Simulation summary

The (100) surface plane of tetragonal manganese silver sulfide MnAg$_3$S$_4$ [I$\bar{4}$2m, tetragonal] (thickness t = 8.4 Å) was studied in PBEsol+DMFT, where its largest lasting moment of a d shell in the paramagnet equals 3.409 μB and its largest instantaneous moment of a d shell equals 3.621 μB.
A neutral Hf vacancy (15-fold site) in monoclinic hafnium manganese antimonide Hf$_5$MnSb$_2$ [C2/c, monoclinic] (supercell of 32 atoms) was studied in PBEsol+DMFT, where its largest lasting moment of a d shell in the paramagnet equals 0.636 μB and its largest instantaneous moment of a d shell equals 2.087 μB.
Within PBEsol+DMFT, monoclinic SrMoGeO$_5$ [C2/c, monoclinic] is found to have a largest lasting moment of a d shell in the paramagnet of 1.605 μB and a largest instantaneous moment of a d shell of 2.106 μB.
Within PBEsol+DMFT, a neutral O vacancy (site 2 of 4) in monoclinic sodium manganese orthosilicate [Pc, monoclinic] (supercell of 32 atoms) is found to have a largest lasting moment of a d shell in the paramagnet of 4.830 μB and a largest instantaneous moment of a d shell of 4.847 μB.
A substitutional Ag impurity at the Co site in L21 Co$_2$FeAl (with 12.5% silver) was studied in PBEsol+DMFT, where its largest lasting moment of a d shell in the paramagnet equals 2.552 μB and its largest instantaneous moment of a d shell equals 2.760 μB.
Within PBEsol+DMFT, a substitutional Ru impurity at the Al site in chalcopyrite silver thioaluminate [I$\bar{4}$2d, tetragonal] (site fraction 1/10) is found to have a largest lasting moment of a d shell in the paramagnet of 0.826 μB and a largest instantaneous moment of a d shell of 1.519 μB.
Within PBEsol+DMFT, Hf substituting for W in D019 WCo3 [P63/mmc] (1 in 6) is found to have a largest lasting moment of a d shell in the paramagnet of 0.228 μB and a largest instantaneous moment of a d shell of 1.457 μB.
tetragonal potassium nickel oxide K$_3$NiO$_2$ [P4$_1$2$_1$2, tetragonal] was studied in PBEsol+DMFT, where its largest lasting moment of a d shell in the paramagnet equals 1.037 μB and its largest instantaneous moment of a d shell equals 1.189 μB.
Within PBEsol+DMFT, fct CoPt is found to have a largest lasting moment of a d shell in the paramagnet of 1.406 μB and a largest instantaneous moment of a d shell of 1.848 μB.
Within PBEsol+DMFT, the (010) surface of Cu3GeO4 [Pmn21] (10.9 Å film) is found to have a largest lasting moment of a d shell in the paramagnet of 0.003 μB, a largest instantaneous moment of a d shell of 0.239 μB and a mass enhancement of the quasiparticles of 1.000.
rhombohedral magnesium lanthanum molybdenum oxide MgLa$_2$MoO$_6$ [R$\bar{3}$, rhombohedral] was studied in PBEsol+DMFT, where its largest lasting moment of a d shell in the paramagnet equals 1.722 μB and its largest instantaneous moment of a d shell equals 2.101 μB.
Within PBEsol+DMFT, rhombohedral Mn$_2$Fe$_2$Ni$_3$ intermetallic [R3m, rhombohedral] is found to have a largest lasting moment of a d shell in the paramagnet of 3.298 μB and a largest instantaneous moment of a d shell of 3.512 μB.
TaIrCo6 [P4/mmm] was studied in PBEsol+DMFT, where its largest lasting moment of a d shell in the paramagnet equals 0.515 μB and its largest instantaneous moment of a d shell equals 1.562 μB.
Within PBEsol+DMFT, a neutral Cl vacancy (site 2 of 2) in Cs2NiCl5 [I4mm] (32-atom cell) is found to have a largest lasting moment of a d shell in the paramagnet of 1.904 μB and a largest instantaneous moment of a d shell of 1.931 μB.
cubic tetramanganese nitride [Pm$\bar{3}$m, cubic] was studied in PBEsol+DMFT, where its largest lasting moment of a d shell in the paramagnet equals 2.980 μB and its largest instantaneous moment of a d shell equals 3.343 μB.
A neutral Si vacancy in tetragonal Sr$_2$MnSi$_2$O$_7$ [P$\bar{4}$2$_1$m, tetragonal] (supercell of 48 atoms) was studied in PBEsol+DMFT, where its largest lasting moment of a d shell in the paramagnet equals 3.888 μB and its largest instantaneous moment of a d shell equals 3.972 μB.
The (100) surface plane of tetragonal TiMoCu intermetallic [P4/nmm, tetragonal] (thickness t = 4.7 Å) was studied in PBEsol+DMFT, where its largest lasting moment of a d shell in the paramagnet equals 0.334 μB, its largest instantaneous moment of a d shell equals 1.784 μB and its mass enhancement of the quasiparticles equals 1.216.
rhombohedral iron silver germanide Fe$_5$AgGe$_2$ [R3m, rhombohedral] (closely spaced impurity pair) was studied in PBEsol+DMFT, where its largest lasting moment of a d shell in the paramagnet equals 2.463 μB and its largest instantaneous moment of a d shell equals 2.688 μB.
Within PBEsol+DMFT, a substitutional Al impurity at the Ge site in hexagonal zirconium iron germanide Zr$_2$Fe$_3$Ge [P6$_3$/mmc, hexagonal] (site fraction 1/6) is found to have a largest lasting moment of a d shell in the paramagnet of 1.175 μB and a largest instantaneous moment of a d shell of 2.089 μB.
Within PBEsol+DMFT, a (110) film of TiAu2Al (about 9 Å thick, with Ga for the outermost Al) is found to have a largest lasting moment of a d shell in the paramagnet of 0.840 μB, a largest instantaneous moment of a d shell of 1.787 μB and a mass enhancement of the quasiparticles of 1.671.
Within PBEsol+DMFT, trigonal RhCoNiAl$_3$ intermetallic [P3m1, trigonal] is found to have a largest lasting moment of a d shell in the paramagnet of 0.388 μB and a largest instantaneous moment of a d shell of 1.368 μB.
A sheet of monoclinic nickel vanadium selenide NiV$_2$Se$_6$ [C2/m, monoclinic] (1 monolayer) was studied in PBEsol+DMFT, where its largest lasting moment of a d shell in the paramagnet equals 0.118 μB, its largest instantaneous moment of a d shell equals 1.809 μB and its mass enhancement of the quasiparticles equals 1.208.
Within PBEsol+DMFT, the (100) surface plane of monoclinic rhodium silver fluoride RhAg$_2$F$_8$ [C2/m, monoclinic] (thickness t = 14.5 Å) is found to have a largest lasting moment of a d shell in the paramagnet of 0.912 μB, a largest instantaneous moment of a d shell of 1.434 μB and a mass enhancement of the quasiparticles of 1.270.
Within PBEsol+DMFT, a substitutional Cu impurity at the Ge site in spinel nickel orthogermanate (site fraction 1/8) is found to have a largest lasting moment of a d shell in the paramagnet of 1.867 μB and a largest instantaneous moment of a d shell of 1.905 μB.
Within PBEsol+DMFT, monoclinic BaCoSeSO$_8$ [Cm, monoclinic] is found to have a largest lasting moment of a d shell in the paramagnet of 2.866 μB and a largest instantaneous moment of a d shell of 2.892 μB.
A substitutional Ni impurity at the Sn site in alpha-stannous sulfide [Pnma, orthorhombic] (site fraction 1/16) was studied in PBEsol+DMFT, where its largest lasting moment of a d shell in the paramagnet equals 0.898 μB and its largest instantaneous moment of a d shell equals 1.036 μB.
A substitutional Pd impurity at the Cd site in stannite Cu$_2$CdSiTe$_4$ (site fraction 1/4) was studied in PBEsol+DMFT, where its largest lasting moment of a d shell in the paramagnet equals 0.046 μB and its largest instantaneous moment of a d shell equals 0.487 μB.
orthorhombic sodium cobalt sulfide Na$_2$CoS$_2$ [Ibam, orthorhombic] was studied in PBEsol+DMFT, where its largest lasting moment of a d shell in the paramagnet equals 1.812 μB and its largest instantaneous moment of a d shell equals 2.064 μB.
Within PBEsol+DMFT, a substitutional P impurity at the O site (next to 1 Mg and 3 Nb) in trigonal magnesium niobium oxide Mg$_3$Nb$_6$O$_{11}$ [P$\bar{3}$m1, trigonal] (site fraction 1/22) is found to have a largest lasting moment of a d shell in the paramagnet of 0.085 μB and a largest instantaneous moment of a d shell of 1.548 μB.
Within PBEsol+DMFT, a substitutional Ta impurity at the Sn site in tetragonal manganese distannide [I4/mcm, tetragonal] (site fraction 1/16) is found to have a largest lasting moment of a d shell in the paramagnet of 3.113 μB and a largest instantaneous moment of a d shell of 3.360 μB.
tetragonal MnCo$_4$ intermetallic [I4/m, tetragonal] was studied in PBEsol+DMFT, where its largest lasting moment of a d shell in the paramagnet equals 2.977 μB and its largest instantaneous moment of a d shell equals 3.317 μB.
A neutral Cr-on-Cu antisite in rhombohedral Cu$_2$Cr$_3$AsS$_8$ [R$\bar{3}$m, rhombohedral] (supercell of 28 atoms) was studied in PBEsol+DMFT, where its largest lasting moment of a d shell in the paramagnet equals 3.682 μB and its largest instantaneous moment of a d shell equals 3.871 μB.